Simulation summary

[PET-OMat-S (machine-learned potential)] Fe3PtS2Si (R-3m) (remark: doubtful: it relaxed to a cell whose proportions differ from the given one's by over 8%): Hill shear modulus = 53.92 GPa, E_Hill = 140.8 GPa, C11 = 171.6 GPa, C12 = 82.09 GPa, C13 = 93.47 GPa, C33 = 212.5 GPa
[DFT (LDA)] GeSn (P63mc): Hill shear modulus = 35.86 GPa, E_Hill = 88.61 GPa, C11 = 107.6 GPa, C12 = 31.80 GPa, C13 = 24.59 GPa, C33 = 125.6 GPa
[MACE-MPA-0 (machine-learned potential)] Ba2O6PbTi (P4/mmm): Hill shear modulus = 69.62 GPa, E_Hill = 175.7 GPa, C11 = 218.3 GPa, C12 = 74.49 GPa, C13 = 74.49 GPa, C33 = 225.0 GPa
[SevenNet-0 (machine-learned potential)] FeCoNi2 (F-43m): Hill shear modulus = 40.18 GPa, E_Hill = 109.7 GPa, C11 = 141.8 GPa, C12 = 131.7 GPa, C44 = 110.9 GPa, VRH Poisson's ratio = 0.365
[PW91] AsCdClMg (P-6m2): Hill shear modulus = 15.79 GPa, E_Hill = 42.31 GPa, C11 = 61.05 GPa, C12 = 44.79 GPa, C13 = 19.92 GPa, C33 = 106.5 GPa
[PET-OMat-S (machine-learned potential)] AgMn (R-3m) (remark: not the ground state): Hill shear modulus = 32.57 GPa, E_Hill = 86.27 GPa, C11 = 117.8 GPa, C12 = 52.75 GPa, C13 = 57.33 GPa, C33 = 180.5 GPa
[MACE-MPA-0 (machine-learned potential)] Fe3C2 (Pnma): Hill shear modulus = 105.3 GPa, E_Hill = 258.7 GPa, VRH Poisson's ratio = 0.228, aggregate compressional wave velocity V_P = 6.144 km/s, transverse sound velocity v_t of the polycrystalline aggregate = 3.646 km/s, Debye temperature from elastic constants = 600.3 K
[PET-MAD-S 1.6 (machine-learned potential)] N3Ti2Zr (P2/m): Hill shear modulus = 145.8 GPa, E_Hill = 364.3 GPa, VRH Poisson's ratio = 0.249, aggregate compressional wave velocity V_P = 8.497 km/s, transverse sound velocity v_t of the polycrystalline aggregate = 4.912 km/s, Debye temperature from elastic constants = 741.7 K